Calculated properties

LiYPb2 [P4/mmm] by r2SCAN → R(450 nm) 54 %, R(550 nm) 59 %, R(633 nm) 66 %, R(650 nm) 67 %
LaAuZnGa2 [I-4m2] by r2SCAN → R(450 nm) 52 %, R(550 nm) 53 %, R(633 nm) 50 %, R(650 nm) 49 %
FeWB₄ [P6̄m2, #187] by r2SCAN → R(450 nm) 47 %, R(550 nm) 47 %, R(633 nm) 50 %, R(650 nm) 50 %
Ru3PdGa4 [Pmmm] by r2SCAN → R(450 nm) 47 %, R(550 nm) 47 %, R(633 nm) 47 %, R(650 nm) 47 %
Zn₆AuRh₅ [Immm, #71] by r2SCAN → R(450 nm) 53 %, R(550 nm) 55 %, R(633 nm) 54 %, R(650 nm) 54 %
Ta₂S [P4/nmm, #129] by r2SCAN+rVV10 → R(450 nm) 45 %, R(550 nm) 50 %, R(633 nm) 57 %, R(650 nm) 58 %
Pd2CuIn3 [P4/mmm] by r2SCAN → R(450 nm) 57 %, R(550 nm) 65 %, R(633 nm) 66 %, R(650 nm) 66 %
Zn₄Mg₄Ba₃ [Immm, #71] by r2SCAN → R(450 nm) 67 %, R(550 nm) 72 %, R(633 nm) 68 %, R(650 nm) 68 %